DFT results

With transition-state theory on PBEsol with r2SCAN+rVV10's prefactor, we obtain for an Y monomer on Ir(111) (remark: the same calculation in r2SCAN+rVV10 missed its lab check on barriers) a rate per path of hopping in the easiest direction (25 °C) of 1.3e+08 s⁻¹, a rate per path of hopping in the easiest direction (100 °C) of 9.1e+08 s⁻¹, a rate per path of hopping in the easiest direction (250 °C) of 8.3e+09 s⁻¹ and a rate per path of hopping in the easiest direction (400 °C) of 2.8e+10 s⁻¹.

With r²SCAN, we obtain for an In atom (with a share of the trapped electrons; neighbours O at 2.18, 2.22, 2.31, 2.40 and 2.51 Å; nearest metal Ga at 2.86 Å; 1.98 Å from the defect) at an O vacancy with one H 2.1 Å away (charge -1; as H on metal; the missing O was bonded to 2 In and 1 Ga; the metals nearest to the vacant site are Ga at 1.6 Å, In at 2.0 Å, In at 2.2 Å, In at 3.7 Å and Ga at 3.7 Å) in amorphous InGaO_x (In/Ga = 1/1) (remark: not checked against measurements; a learned potential made the glass; it may ionize in a larger cell; metals trap two of the electrons, and in HSE06 such forms are almost never as stable as charge +1; without the cell's charged background, about 0.2 eV higher per unit of positive charge; with the core hole its sign may differ) an initial-state In 1s binding-energy shift (relative to its element's mean in the defect-free film) of 0.38 eV and an initial-state In 1s binding-energy shift (relative to the same atom without the defect) of 0.22 eV.